With DFT-PBEsol, we obtain for GeN$_{4}$SiZr (space group Pm) a volume of 12.8 Å³/atom.
With DFT-PBEsol, we obtain for Ca2HfRuO6 (space group C2/m) (using the Sr2HfRuO6 cell parameters) a near-Fermi-level density of states (DOS, window half-width ≈ 0.2 eV) of 0.317 states/eV per atom, a spin polarization P close to the Fermi level of -99.38 % and a largest single-site spin moment (m$_{max}$) of 1.403 μB.
Calculations on AlInSe$_{3}$ (space group Cm) with revPBE+D3(BJ) yield a hole conductivity effective mass (directional harmonic mean) of 0.825 m_e.
With rev-vdW-DF2, we obtain for Mo$_{3}$S$_{4}$Te$_{4}$W (space group Pm) ((001) biaxial strain, ε = -1.5%) a largest Mo–ligand distance in the first coordination shell of 2.730 Å and a strain perpendicular to the (001) plane of 0.724 %.